Relaxed structures from a DFT study of an O vacancy near the interface of Al2SiO5 on GaN(0001)

They can include metastable forms and reference structures, such as a clean host or a free molecule. Learned potentials proposed many of the starting structures, and made any amorphous part.

A periodic cell (Al30Ga75H4N75O75Si15), relaxed in r2SCAN:
274
Lattice="11.4785 0 0 -0.4415 11.47 0 0.5053 -0.5656 23.5528" pbc="T T T"
N 3.605 0.889 0.034
N 0.493 1.641 0.037
N 10.321 7.827 0.021
N 7.263 8.566 0.048
N 1.042 10.111 0.006
N 2.724 3.928 0.054
N 8.097 5.513 0.064
N 9.399 10.841 0.053
Ga 8.441 0.667 0.478
Ga 5.407 1.439 0.516
Ga 7.575 3.695 0.547
Ga 4.548 4.446 0.548
Ga 3.678 7.476 0.535
Ga 10.698 2.97 0.633
Ga 1.438 5.253 0.606
Ga 9.902 5.983 0.576
Ga 6.729 6.789 0.618
Ga 0.618 8.309 0.627
Ga 5.874 9.787 0.612
Ga 2.854 10.516 0.594
Ga 2.265 2.163 0.672
Ga 8.968 9.047 0.703
Ga -0.307 11.348 0.68
N 8.487 0.65 2.478
N 5.411 1.415 2.499
N 7.61 3.711 2.515
N 4.532 4.46 2.533
N 9.847 6.012 2.545
N 3.641 7.515 2.534
N 2.311 2.164 2.6
N 10.706 2.951 2.581
N 1.446 5.262 2.562
N 6.745 6.774 2.577
N 0.588 8.301 2.566
N 8.972 9.065 2.625
N 5.869 9.833 2.567
N 2.782 10.582 2.557
N -0.323 11.346 2.606
Ga 6.733 0.151 3.17
Ga 3.658 0.894 3.191
Ga 0.546 1.67 3.227
Ga 8.925 2.433 3.156
Ga 5.848 3.198 3.165
Ga 2.772 3.968 3.179
Ga 11.16 4.741 3.196
Ga 8.07 5.495 3.172
Ga 4.971 6.247 3.166
Ga 1.905 7.028 3.221
Ga 10.3 7.784 3.215
Ga 7.185 8.553 3.208
Ga 4.098 9.296 3.181
Ga 1.023 10.084 3.219
Ga 9.372 10.866 3.205
N 6.733 0.154 5.133
N 8.938 2.443 5.12
N 5.847 3.212 5.128
N 2.762 3.971 5.145
N 11.159 4.742 5.149
N 8.066 5.503 5.138
N 4.968 6.266 5.131
N 4.088 9.318 5.15
N 3.641 0.905 5.151
N 0.554 1.673 5.177
N 1.888 7.039 5.174
N 10.287 7.801 5.169
N 7.179 8.562 5.161
N 1.003 10.093 5.171
N 9.384 10.863 5.157
Ga 11.592 -0.112 5.809
Ga 8.499 0.665 5.77
Ga 5.404 1.431 5.761
Ga 2.325 2.191 5.795
Ga 10.704 2.957 5.764
Ga 7.614 3.718 5.76
Ga 4.525 4.494 5.774
Ga 1.447 5.25 5.786
Ga 9.832 6.014 5.777
Ga 6.727 6.774 5.774
Ga 3.663 7.537 5.803
Ga 0.571 8.317 5.819
Ga 8.944 9.073 5.787
Ga 5.849 9.834 5.785
Ga 2.77 10.591 5.807
N 8.506 0.671 7.719
N 5.385 1.444 7.707
N 10.713 2.967 7.719
N 7.609 3.723 7.725
N 4.514 4.514 7.735
N 1.447 5.264 7.739
N 9.834 6.021 7.73
N 6.718 6.782 7.733
N 8.941 9.076 7.744
N 5.845 9.841 7.744
N 11.585 -0.108 7.776
N 2.317 2.198 7.768
N 3.665 7.538 7.76
N 0.574 8.339 7.779
N 2.76 10.593 7.774
Ga 6.722 0.179 8.313
Ga 8.954 2.455 8.336
Ga 5.819 3.228 8.338
Ga 11.166 4.747 8.35
Ga 8.054 5.524 8.33
Ga 3.643 0.906 8.386
Ga 0.536 1.685 8.373
Ga 2.764 3.997 8.388
Ga 4.974 6.273 8.444
Ga 1.9 7.046 8.392
Ga 10.278 7.811 8.369
Ga 7.175 8.559 8.384
Ga 4.084 9.311 8.421
Ga 9.364 10.855 8.395
Ga 1.001 10.122 8.458
N 6.702 0.219 10.231
N 0.513 1.694 10.339
N 8.965 2.474 10.297
N 5.796 3.245 10.287
N 11.184 4.752 10.309
N 8.061 5.53 10.281
N 1.899 7.059 10.329
N 10.291 7.804 10.313
N 7.17 8.552 10.336
N 3.626 0.905 10.353
N 2.755 4.008 10.366
N 4.986 6.264 10.438
N 4.081 9.294 10.377
N 9.322 10.865 10.36
N 0.985 10.162 10.475
Ga 7.588 3.734 10.768
Ga 9.838 6.026 10.846
Ga 8.435 0.695 10.904
Ga 5.385 1.444 10.905
Ga 2.293 2.202 10.872
Ga 0.569 8.322 10.944
Ga 5.855 9.875 10.887
Ga 11.494 -0.065 11.018
Ga 10.707 2.999 10.957
Ga 1.451 5.306 10.964
Ga 6.758 6.791 11.021
Ga 8.929 9.047 11.037
Ga 4.508 4.5 11.06
Ga 3.64 7.532 11.13
Ga 2.82 10.588 11.098
H 9.111 8.912 12.545
O 7.518 3.711 12.635
O 6.159 10.382 12.562
O 2.227 2.119 12.736
O 9.775 5.591 12.693
O 8.322 1.066 12.763
O 5.397 1.797 12.768
O 0.81 8.193 12.764
O 11.088 0.385 12.863
O 11.095 3.168 12.876
O 4.191 4.207 12.948
O 1.216 5.468 12.879
O 7.108 6.534 12.869
O 3.506 7.139 12.9
O 3.369 10.494 12.855
Al 8.16 5.19 13.341
Al 7.044 2.151 13.386
Al 0.605 1.786 13.5
Al 11.177 4.844 13.464
Al 3.845 2.292 13.607
Al 9.493 0.214 13.811
Al 2.154 6.678 13.844
Si 6.424 10.071 14.085
Si 0.515 8.887 14.19
O 8.114 10.177 14.189
O 1.337 10.266 14.345
Si 2.875 10.839 14.336
Si 4.324 4.824 14.488
Al 6.567 7.124 14.543
O 5.81 8.66 14.52
O 3.462 0.934 14.645
O 10.497 9.067 14.614
O 5.609 5.665 14.857
O 7.072 2.445 15.042
O 8.536 4.715 14.955
O 6.361 -0.263 15.096
O 2.982 5.567 15.149
O 1.137 7.602 15.091
O 0.823 1.802 15.171
O 4.096 3.293 15.152
O 11.101 5.352 15.21
O 9.738 1.04 15.262
O 8.107 7.495 15.274
Al 8.919 9.004 15.299
O 3.482 10.284 15.81
Si 9.677 4.931 15.994
Al 11.549 6.825 16.443
Al 5.521 -0.377 16.596
Al 0.999 0.875 16.552
Si 6.644 2.419 16.552
Al 9.474 1.763 16.741
Al 3.609 2.417 16.742
O 8.946 10.008 16.726
O 5.278 1.505 16.831
O 10.067 3.507 16.753
O 0.706 10.617 16.801
O 1.726 3.599 16.977
Al 2.774 5.097 17.028
O 9.713 6.158 17.046
O 6.577 3.861 17.217
O 2.622 1.019 17.294
Al 2.55 10.653 17.341
O 7.813 1.574 17.401
O 1.418 6.244 17.447
O 11.064 8.218 17.367
Al 11.663 3.333 17.678
O 6.462 10.164 17.744
O 11.148 1.453 17.768
O 3.992 3.877 17.777
O 3.826 6.649 17.8
O 6.63 6.749 17.806
Si 0.248 9.521 17.932
Si 8.092 9.904 18.058
O 4.102 10.758 18.146
O 1.876 9.118 18.234
Al 8.363 6.74 18.252
Al 2.321 7.391 18.509
Al 5.576 3.983 18.635
Si 5.268 6.858 18.629
O 8.362 8.466 18.747
O 8.917 -0.133 18.928
Al 5.32 10.044 19.142
O 11.033 10.357 19.085
O 11.246 4.112 19.157
Al 10.577 0.338 19.274
O 8.757 5.297 19.287
Al 7.62 1.415 19.357
O 9.147 2.517 19.36
O 4.967 8.308 19.39
O 6.282 2.645 19.579
O 5.331 5.497 19.595
Si 9.68 4.056 19.669
O 6.557 -0.104 20.13
O 2.11 7.021 20.138
O 10.712 0.962 20.945
O 1.747 -0.388 21.249
O 9.451 7.408 21.237
O 7.702 1.78 21.274
O 1.441 2.57 21.271
O 4.63 2.59 21.345
O 10.07 3.762 21.288
O 2.377 4.727 21.277
O 6.463 7.369 21.305
O 3.103 9.207 21.341
O 7.944 9.843 21.332
Si 6.287 2.804 21.415
O 6.743 4.356 21.444
O 11.681 5.958 21.398
O 0.364 8.604 21.4
Al 0.444 4.21 21.533
Al 5.732 5.784 21.515
Si 2.546 6.333 21.517
O 4.144 6.706 21.528
Al 9.424 2.091 21.591
Al 4.763 8.482 21.555
Si 6.464 10.479 21.566
Al 0.866 0.987 21.734
Al 7.963 8.131 21.697
Al 3.079 3.189 21.754
Si 10.927 7.309 21.806
Si 1.618 9.596 21.778
H 4.071 0.326 22.565
H 8.556 4.946 22.596
H 9.896 10.204 22.585
N 7.149 -0.438 23.332
N 6.346 2.611 23.376
N 2.347 6.485 23.352
N 9.465 1.892 23.461
N 11.71 4.134 23.485
N 5.516 5.649 23.515
N 4.66 8.677 23.54

A periodic cell (Al30Ga75H4N75O75Si15), relaxed in r2SCAN:
274
Lattice="11.4785 0 0 -0.4415 11.47 0 0.5053 -0.5656 23.5528" pbc="T T T"
N 0.507 1.683 0.025
N 10.321 7.887 0.011
N 7.248 8.65 0.041
N 1.106 10.166 -0.001
N 3.639 0.945 0.055
N 2.69 3.994 0.096
N 8.079 5.579 0.057
N 9.432 10.89 0.081
Ga 7.583 3.747 0.536
Ga 3.689 7.552 0.534
Ga 8.5 0.734 0.564
Ga 5.435 1.489 0.567
Ga 10.696 3.024 0.597
Ga 4.504 4.506 0.619
Ga 1.408 5.32 0.613
Ga 9.89 6.045 0.558
Ga 6.707 6.852 0.601
Ga 0.618 8.377 0.61
Ga 5.898 9.91 0.584
Ga 2.906 10.565 0.589
Ga 2.272 2.206 0.686
Ga 8.97 9.098 0.689
Ga -0.264 11.39 0.678
N 8.512 0.695 2.532
N 5.422 1.46 2.536
N 7.616 3.754 2.511
N 9.845 6.059 2.534
N 3.642 7.575 2.524
N 2.316 2.204 2.613
N 10.713 2.995 2.561
N 4.524 4.506 2.576
N 1.441 5.314 2.567
N 6.741 6.826 2.564
N 0.591 8.35 2.554
N 8.974 9.11 2.617
N 5.877 9.893 2.558
N 2.802 10.626 2.553
N -0.305 11.386 2.607
Ga 6.748 0.196 3.196
Ga 3.666 0.936 3.208
Ga 0.546 1.712 3.229
Ga 8.939 2.487 3.171
Ga 5.858 3.245 3.181
Ga 2.758 4.011 3.195
Ga 11.154 4.782 3.19
Ga 8.069 5.542 3.159
Ga 4.97 6.301 3.169
Ga 1.904 7.079 3.215
Ga 10.302 7.828 3.204
Ga 7.187 8.604 3.198
Ga 4.115 9.349 3.185
Ga 1.041 10.125 3.218
Ga 9.394 10.9 3.219
N 8.946 2.476 5.132
N 5.854 3.243 5.138
N 11.16 4.768 5.144
N 8.069 5.534 5.127
N 4.966 6.299 5.13
N 4.093 9.355 5.15
N 6.744 0.189 5.155
N 3.647 0.938 5.167
N 0.554 1.702 5.183
N 2.756 3.998 5.155
N 1.889 7.071 5.167
N 10.294 7.835 5.16
N 7.183 8.598 5.157
N 1.013 10.126 5.173
N 9.395 10.893 5.169
Ga 11.599 -0.085 5.822
Ga 8.512 0.697 5.788
Ga 5.412 1.463 5.78
Ga 2.324 2.217 5.806
Ga 10.708 2.987 5.779
Ga 7.621 3.748 5.764
Ga 4.525 4.519 5.77
Ga 1.444 5.282 5.786
Ga 9.837 6.045 5.765
Ga 6.73 6.804 5.759
Ga 3.661 7.573 5.793
Ga 0.576 8.348 5.817
Ga 8.952 9.101 5.787
Ga 5.853 9.869 5.789
Ga 2.776 10.623 5.818
N 8.516 0.689 7.742
N 5.396 1.466 7.729
N 10.712 2.98 7.735
N 7.618 3.737 7.722
N 4.513 4.514 7.726
N 1.445 5.279 7.739
N 9.846 6.041 7.715
N 6.718 6.794 7.714
N 3.656 7.564 7.743
N 8.95 9.091 7.745
N 5.839 9.867 7.747
N 11.584 -0.095 7.793
N 2.315 2.207 7.779
N 0.584 8.358 7.778
N 2.761 10.616 7.786
Ga 6.732 0.198 8.335
Ga 8.067 5.536 8.308
Ga 7.171 8.575 8.349
Ga 3.653 0.926 8.4
Ga 0.534 1.698 8.391
Ga 8.951 2.475 8.371
Ga 5.836 3.252 8.357
Ga 2.761 4.008 8.388
Ga 11.163 4.761 8.355
Ga 4.958 6.283 8.396
Ga 1.902 7.057 8.391
Ga 10.292 7.823 8.365
Ga 4.079 9.327 8.425
Ga 9.364 10.865 8.418
Ga 1.004 10.137 8.47
N 8.085 5.546 10.239
N 6.72 0.222 10.262
N 8.958 2.486 10.337
N 5.824 3.265 10.308
N 11.172 4.749 10.312
N 1.906 7.046 10.331
N 10.323 7.808 10.311
N 7.153 8.558 10.288
N 3.648 0.917 10.37
N 0.508 1.687 10.361
N 2.744 4.001 10.363
N 4.947 6.258 10.359
N 4.068 9.294 10.386
N 9.316 10.846 10.402
N 0.988 10.165 10.494
Ga 5.413 1.463 10.923
Ga 2.294 2.198 10.879
Ga 7.607 3.791 10.852
Ga 9.84 6.035 10.863
Ga 6.726 6.774 10.89
Ga 5.854 9.873 10.865
Ga 11.49 -0.072 11.044
Ga 8.449 0.707 10.955
Ga 10.706 3.001 10.983
Ga 4.506 4.506 11.036
Ga 1.433 5.292 10.965
Ga 0.599 8.317 10.954
Ga 8.914 9.008 11.001
Ga 3.649 7.513 11.12
Ga 2.823 10.601 11.108
H 8.984 8.618 12.478
O 6.001 10.289 12.585
O 2.244 2.056 12.748
O 7.578 3.822 12.705
O 9.79 5.664 12.713
O 6.831 6.395 12.681
O 8.342 1.067 12.827
O 5.46 1.807 12.79
O 1.018 8.178 12.771
O 11.077 0.361 12.896
O 11.107 3.147 12.901
O 4.154 4.162 12.905
O 1.163 5.45 12.871
O 3.576 7.052 12.905
O 3.292 10.56 12.889
Al 7.116 2.25 13.406
Al 0.615 1.752 13.511
Al 11.126 4.82 13.518
Al 8.187 5.422 13.511
Al 3.875 2.24 13.575
Al 2.13 6.666 13.776
Al 9.503 0.174 13.884
O 8.138 10.081 14.007
Si 6.453 10.06 14.071
Si 0.566 8.825 14.191
Al 6.342 7.042 14.281
Si 4.259 4.772 14.44
O 10.499 8.886 14.416
Si 2.856 10.841 14.395
O 1.334 10.216 14.455
O 8.122 7.029 14.619
O 5.946 8.648 14.647
O 3.485 0.944 14.726
Al 8.85 8.62 14.823
O 8.739 4.486 14.901
O 5.523 5.621 14.856
O 6.46 -0.278 15.103
O 7.129 2.394 15.079
O 4.112 3.245 15.105
O 2.89 5.455 15.096
O 1.149 7.535 15.096
O 0.802 1.634 15.172
O 11.16 5.248 15.306
O 9.691 0.749 15.469
O 3.539 10.271 15.825
Si 9.722 4.751 16.081
O 8.717 9.214 16.408
Al 0.109 6.736 16.455
Al 1.064 0.876 16.639
Al 3.73 2.245 16.612
Si 6.678 2.416 16.568
Al 5.172 11.022 16.591
O 5.341 1.445 16.81
O 9.998 3.359 16.926
Al 2.579 4.859 16.884
O 0.75 10.602 16.923
Al 9.451 1.316 17.03
O 1.5 3.476 16.986
O 9.668 6.086 17.038
O 6.516 3.863 17.206
O 2.713 0.969 17.327
O 1.492 6.162 17.447
O 11.167 8.135 17.4
Al 2.649 10.608 17.4
O 7.74 1.574 17.537
O 3.883 3.815 17.641
O 6.569 10.092 17.668
Al 11.543 3.208 17.845
O 3.963 6.837 17.796
Si 8.183 9.678 17.796
O 11.244 1.364 17.917
O 6.721 6.785 17.871
Si 0.375 9.417 17.99
O 9.33 -0.294 18.243
O 2.003 9.049 18.225
O 4.239 10.701 18.163
Al 8.433 6.721 18.332
Al 2.418 7.315 18.488
Al 5.427 4.032 18.556
Si 5.341 6.918 18.666
O 8.445 8.472 18.843
Al 5.549 10.064 19.135
O 11.186 10.14 19.234
Al 10.713 0.106 19.292
O 11.198 4.034 19.326
Al 7.376 1.654 19.38
O 8.775 5.313 19.405
O 9.014 2.481 19.517
O 5.124 8.36 19.524
O 6.059 2.76 19.596
O 5.277 5.503 19.565
Si 9.613 4.024 19.807
O 6.749 0.007 19.982
O 2.1 7.016 20.134
O 10.792 0.92 20.872
O 1.85 -0.345 21.252
O 1.402 2.617 21.279
O 2.275 4.791 21.315
O 11.368 5.99 21.303
O 6.533 7.156 21.292
O 9.448 7.927 21.305
O 3.247 9.275 21.318
O 6.546 9.536 21.339
O 7.493 1.812 21.355
O 4.528 2.598 21.447
O 9.976 3.674 21.392
O 0.52 8.591 21.432
Si 7.656 -0.375 21.513
Al 9.36 1.921 21.538
Al 0.338 4.266 21.492
O 6.721 4.338 21.481
Al 5.685 5.706 21.533
Si 2.564 6.38 21.523
O 4.158 6.699 21.512
Al 4.874 8.412 21.499
Si 6.152 2.848 21.567
Al 0.906 1.007 21.714
Al 7.798 8.199 21.707
Al 2.986 3.252 21.809
Si 10.891 7.436 21.792
Si 1.739 9.636 21.768
H 4.112 0.406 22.587
H 8.545 4.983 22.59
H 9.922 10.293 22.611
N 2.346 6.553 23.337
N 7.242 -0.318 23.387
N 9.458 1.919 23.449
N 6.299 2.682 23.452
N 11.695 4.205 23.467
N 5.486 5.681 23.536
N 4.721 8.737 23.474

A periodic cell (Al30Ga75H4N75O75Si15, charge +2), relaxed in r2SCAN:
274
Lattice="11.4785 0 0 -0.4415 11.47 0 0.5053 -0.5656 23.5528" pbc="T T T"
N 0.488 1.62 0.019
N 2.716 3.908 0.025
N 8.092 5.504 0.046
N 10.306 7.827 0.032
N 7.261 8.539 0.039
N 9.416 10.826 0.079
Ga 5.401 1.4 0.492
Ga 7.594 3.684 0.477
Ga 4.516 4.455 0.529
Ga 3.677 7.482 0.504
Ga 8.511 0.666 0.57
Ga 10.692 2.961 0.607
Ga 1.433 5.255 0.622
Ga 9.896 5.982 0.597
Ga 6.729 6.769 0.625
Ga 0.606 8.306 0.636
Ga 5.886 9.752 0.612
Ga 2.859 10.499 0.578
Ga 2.258 2.14 0.66
Ga 8.96 9.037 0.723
Ga -0.289 11.329 0.69
N 5.418 1.409 2.449
N 7.601 3.691 2.445
N 8.503 0.645 2.509
N 4.54 4.442 2.485
N 9.844 6.001 2.547
N 3.648 7.512 2.491
N 5.869 9.821 2.548
N 2.793 10.567 2.529
N 2.315 2.15 2.577
N 10.701 2.939 2.551
N 1.457 5.252 2.558
N 6.742 6.761 2.565
N 0.588 8.293 2.565
N 8.968 9.055 2.633
N -0.313 11.333 2.605
Ga 6.734 0.138 3.168
Ga 3.661 0.88 3.179
Ga 0.546 1.661 3.223
Ga 8.927 2.437 3.163
Ga 5.855 3.186 3.151
Ga 2.777 3.951 3.174
Ga 11.162 4.728 3.193
Ga 8.065 5.478 3.162
Ga 4.969 6.238 3.158
Ga 1.913 7.023 3.216
Ga 10.299 7.774 3.227
Ga 7.184 8.54 3.219
Ga 4.103 9.285 3.186
Ga 1.033 10.072 3.224
Ga 9.389 10.847 3.228
N 6.734 0.142 5.119
N 3.65 0.894 5.129
N 8.939 2.44 5.113
N 5.852 3.201 5.103
N 2.771 3.959 5.128
N 11.165 4.73 5.137
N 8.065 5.487 5.12
N 4.968 6.253 5.114
N 4.093 9.306 5.14
N 0.559 1.665 5.164
N 1.898 7.03 5.161
N 10.291 7.79 5.169
N 7.18 8.55 5.16
N 1.014 10.084 5.166
N 9.39 10.852 5.164
Ga 0.123 -0.12 5.811
Ga 8.501 0.657 5.77
Ga 5.408 1.421 5.76
Ga 2.332 2.179 5.789
Ga 10.71 2.949 5.766
Ga 7.614 3.709 5.764
Ga 4.53 4.482 5.773
Ga 1.454 5.24 5.781
Ga 9.833 6 5.774
Ga 6.728 6.761 5.774
Ga 3.668 7.526 5.807
Ga 0.578 8.305 5.819
Ga 8.947 9.06 5.796
Ga 5.852 9.823 5.793
Ga 2.78 10.581 5.809
N 8.506 0.663 7.715
N 5.394 1.434 7.702
N 10.718 2.956 7.713
N 7.611 3.714 7.721
N 4.521 4.501 7.73
N 1.454 5.253 7.731
N 9.836 6.008 7.723
N 6.722 6.773 7.731
N 8.943 9.063 7.745
N 5.848 9.83 7.747
N 11.593 -0.116 7.77
N 2.326 2.188 7.756
N 3.672 7.531 7.76
N 0.581 8.327 7.772
N 2.772 10.586 7.769
Ga 6.725 0.166 8.322
Ga 8.959 2.446 8.333
Ga 5.824 3.216 8.343
Ga 11.171 4.737 8.347
Ga 8.057 5.514 8.333
Ga 3.651 0.899 8.386
Ga 0.546 1.678 8.368
Ga 2.769 3.985 8.387
Ga 4.979 6.262 8.444
Ga 1.906 7.035 8.391
Ga 10.285 7.798 8.364
Ga 7.177 8.549 8.393
Ga 4.089 9.304 8.436
Ga 1.012 10.112 8.449
Ga 9.369 10.846 8.385
N 6.708 0.202 10.246
N 0.527 1.687 10.334
N 8.973 2.466 10.294
N 5.802 3.231 10.294
N 11.187 4.741 10.306
N 8.063 5.518 10.285
N 1.906 7.049 10.329
N 10.301 7.79 10.307
N 7.175 8.545 10.35
N 9.331 10.858 10.344
N 3.639 0.902 10.351
N 2.758 3.996 10.369
N 4.99 6.254 10.437
N 4.085 9.29 10.399
N 1 10.155 10.458
Ga 7.594 3.72 10.774
Ga 9.842 6.015 10.844
Ga 8.447 0.689 10.887
Ga 5.395 1.431 10.919
Ga 2.304 2.19 10.88
Ga 0.577 8.318 10.934
Ga 5.862 9.866 10.918
Ga 11.509 -0.079 10.989
Ga 10.717 2.987 10.95
Ga 1.453 5.297 10.957
Ga 6.761 6.78 11.023
Ga 8.946 9.039 11.024
Ga 4.513 4.49 11.054
Ga 3.645 7.52 11.132
Ga 2.823 10.593 11.102
H 9.155 8.926 12.53
O 7.533 3.681 12.645
O 6.079 10.354 12.618
O 9.774 5.572 12.695
O 11.112 0.348 12.832
O 8.324 1.022 12.757
O 5.42 1.778 12.795
O 2.253 2.07 12.756
O 0.835 8.242 12.754
O 11.112 3.147 12.878
O 1.206 5.472 12.876
O 7.101 6.512 12.876
O 3.521 7.125 12.908
O 3.342 10.634 12.878
O 4.196 4.19 12.95
Al 8.161 5.172 13.336
Al 7.073 2.127 13.406
Al 0.607 1.752 13.493
Al 11.176 4.827 13.458
Al 3.87 2.292 13.601
Al 9.515 0.126 13.742
Al 2.164 6.66 13.837
Si 6.425 10.033 14.122
Si 0.531 8.904 14.187
O 8.114 10.117 14.163
O 1.363 10.274 14.407
Si 2.879 10.886 14.38
Si 4.335 4.816 14.486
Al 6.584 7.094 14.553
O 5.823 8.627 14.595
O 10.513 9.112 14.613
O 3.505 0.988 14.768
O 5.613 5.651 14.887
O 8.5 4.683 14.959
O 7.102 2.423 15.084
O 2.964 5.51 15.14
O 1.14 7.589 15.068
O 6.424 -0.322 15.194
O 9.758 0.955 15.19
O 0.818 1.751 15.167
O 4.166 3.283 15.158
O 11.057 5.349 15.213
O 8.142 7.446 15.267
Al 8.931 8.969 15.287
O 3.498 10.292 15.841
Si 9.635 4.916 15.999
Al 0.083 6.782 16.383
Al 1.017 0.891 16.583
Al 9.536 1.73 16.622
Al 3.691 2.256 16.627
Si 6.683 2.381 16.59
Al 5.075 11.034 16.647
O 8.845 9.964 16.73
O 10.031 3.474 16.751
O 0.68 10.624 16.844
O 5.354 1.423 16.897
O 1.6 3.571 16.983
Al 2.717 4.979 17.003
O 9.651 6.089 17.096
O 2.639 0.978 17.321
O 11.013 8.178 17.262
O 7.926 1.587 17.419
O 6.557 3.738 17.41
O 1.384 6.184 17.421
Al 2.521 10.611 17.357
Al 11.582 3.34 17.732
O 11.097 1.418 17.791
O 3.929 3.697 17.773
O 3.787 6.492 17.77
O 6.597 6.712 17.796
Si 0.233 9.437 17.879
O 6.432 10.22 17.947
Si 8.069 9.853 18.097
O 1.858 9.028 18.161
O 4.065 10.701 18.204
Al 8.325 6.703 18.253
Al 2.305 7.307 18.469
Si 5.219 6.718 18.584
Al 5.432 3.797 18.738
O 8.315 8.423 18.793
O 8.921 -0.17 18.946
O 11 10.194 19.079
Al 10.634 0.208 19.245
O 11.16 4.117 19.207
Al 5.195 9.848 19.178
Al 7.804 1.408 19.252
O 8.691 5.325 19.38
O 4.848 8.146 19.373
O 5.304 5.395 19.591
O 9.059 2.568 19.652
O 6.347 2.397 19.776
Si 9.639 4.134 19.802
O 2.066 7.024 20.111
O 10.774 0.894 20.876
O 5.616 10.308 20.86
O 7.885 0.893 21.096
O 4.484 3 21.092
O 1.786 -0.4 21.213
O 1.372 2.564 21.273
O 2.237 4.743 21.268
O 9.412 7.342 21.252
O 6.371 7.452 21.305
O 3.079 9.164 21.293
Si 6.071 2.946 21.422
O 10.059 3.767 21.387
O 6.786 4.377 21.386
O 11.666 5.986 21.417
O 0.319 8.618 21.406
O 8.114 9.806 21.384
Al 9.46 1.972 21.483
Al 5.703 5.794 21.49
Si 2.448 6.335 21.505
O 4.079 6.63 21.503
Al 4.672 8.378 21.506
Al 0.392 4.227 21.574
Al 0.884 0.955 21.718
Al 7.945 8.098 21.706
Si 6.969 10.866 21.671
Al 2.94 3.25 21.754
Si 10.89 7.322 21.824
Si 1.604 9.579 21.759
H 4.055 0.263 22.521
H 8.588 4.971 22.58
H 9.898 10.192 22.612
N 6.32 2.543 23.179
N 2.335 6.49 23.349
N 7.225 -0.458 23.4
N 9.441 1.854 23.376
N 4.689 8.697 23.439
N 4.116 0.307 23.541
N 11.709 4.137 23.506
N 5.522 5.635 23.469
N 1.559 9.534 23.537
